Zn2InCrS5 (Pc) was studied in r2SCAN+rVV10 (remark: the magnetic order is undecided), where its largest local moment equals 2.87 μ_B.
Ag2RhSiSe5 (I4/mmm) was studied in r2SCAN+rVV10, where its largest local moment equals 0.49 μ_B, its magnetization equals 0.00 T, its abs((N_↑ − N_↓)/(N_↑ + N_↓)) at EF equals 0.00 % and its energy gain of the FM state over the most stable alternative spin configuration equals -32 meV per magnetic atom.
Cu2HfO4 (P2/c) was studied in r²SCAN, where its largest local moment equals 0.69 μ_B, its magnetization equals 0.00 T and its energy gain of the FM state over the most stable alternative spin configuration equals -5 meV per magnetic atom.
Cu4CrSe5 (P4/mmm) was studied in r2SCAN+rVV10, where its largest local moment equals 2.93 μ_B, its magnetization equals 0.00 T, its abs((N_↑ − N_↓)/(N_↑ + N_↓)) at EF equals 0.00 % and its energy gain of the FM state over the most stable alternative spin configuration equals -112 meV per magnetic atom.